DFT results

BiMnO(PO4) (P-1), at 600 K by r²SCAN+U → single-grain lattice thermal conductivity κl (a axis, 100 nm grain) 1.4 W/m·K, intragrain lattice thermal conductivity along b for a grain size of 100 nm 1.3 W/m·K, κL ∥ c (within one 100 nm grain) 1.5 W/m·K
NiAuF (Pmn21), at 300 K by r2SCAN (remark: metallic, and in good metals electrons carry most of the heat; the lattice part leaves out scattering by electrons, so may be too high) → single-grain lattice thermal conductivity κl (a axis, 100 nm grain) 2.6 W/m·K, intragrain lattice thermal conductivity along b for a grain size of 100 nm 1.2 W/m·K, κL ∥ c (within one 100 nm grain) 1.3 W/m·K